DFT results

Compound, Space group, Case, Method, Remark, E_vac − EF [eV]
VSe5, Cmcm, "sheet, 2 layers", HSE12s, doubtful, 4.5